First-principles data

hexagonal molybdenum mononitride in P6_3/mmc, point defect Va_Mo (q = 0) (site 2 of 2), 32-atom host supercell, Mo-rich regime by GGA-PBEsol => energy of formation 0.4 eV
Hf3NbN4 in Pm-3m, neutral N vacancy (next to 6 Hf), 32-atom cell, from the pure elements by GGA-PBE => energy of formation 3.1 eV
orthorhombic sodium sulfate in Cmcm, point defect Va_Na (q = 0) (6-fold site), 28-site supercell, all Δμ = 0 relative to the elemental phases by RPBE (remark: doubtful: it includes the strain energy of another functional's geometry) => energy of formation 4.5 eV
hexagonal La2Al3Si in P-6m2, point defect C_i (q = 0), 24-site supercell, all Δμ = 0 relative to the elemental phases by GGA-PBEsol => energy of formation 1.1 eV
monoclinic Mg3NiF8 in P2/m, point defect Va_F (q = 0) (site 3 of 4), 24-site supercell, all Δμ = 0 relative to the elemental phases by GGA-PBE (remark: doubtful: it includes the strain energy of another functional's geometry) => energy of formation 4.5 eV
tetragonal germanium disulfide in I-42d, point defect Li_i (q = 0), 30-atom host supercell, Ge-rich regime by PBE+D3 (remark: doubtful: it includes the strain energy of another functional's geometry) => energy of formation -0.8 eV
wurtzite tin carbide, point defect Va_C (q = 0), 36-atom host supercell, Sn-rich regime by PET-OMat-S (machine-learned potential) => energy of formation 1.9 eV
ScCl3 in R-3, neutral Cl vacancy, under +1.5% of biaxial strain in the (0001) plane, 32-atom cell, Cl-rich by PBE+D3(BJ) => energy of formation 3.9 eV
tetragonal niobium nitride in I4_1md, point defect Va_Nb (q = 0), 36-atom host supercell, N-rich regime by GGA-PBE => energy of formation 1.4 eV
orthorhombic K2AgBi in Cmcm, point defect Va_Bi (q = 0), 32-site supercell, all Δμ = 0 relative to the elemental phases by rSCAN (remark: doubtful: it includes the strain energy of another functional's geometry) => energy of formation 2.7 eV
trigonal Hf2ZrS5Te in P3m1, point defect H_i (q = 0), 36-site supercell, all Δμ = 0 relative to the elemental phases by DFT-LDA (remark: doubtful: it includes the strain energy of another functional's geometry) => energy of formation 0.2 eV
trigonal Ga8TeSe7 in P3m1, point defect Va_Ga (q = 0) (site 7 of 8), 48-site supercell, all Δμ = 0 relative to the elemental phases by PBE+D3(BJ) => energy of formation 2.5 eV
MnCoSb6 in C2/m, neutral Co-on-Mn antisite, 32-atom cell, from the pure elements by MACE-MPA-0 (machine-learned potential) => energy of formation -0.7 eV
B3 zinc oxide, point defect F_i (q = 0), 32-atom host supercell, Zn-rich regime by GGA-PBE => energy of formation 0.3 eV
Ga4Al3As7 in Cm, neutral Al vacancy (site 1 of 3), 42-atom cell, from the pure elements by PBEsol+D3(BJ) (remark: doubtful: it includes the strain energy of another functional's geometry) => energy of formation 4.0 eV
TiVSi4 in P2/c, neutral V vacancy, 24-atom cell, from the pure elements by DFT-LDA => energy of formation 3.3 eV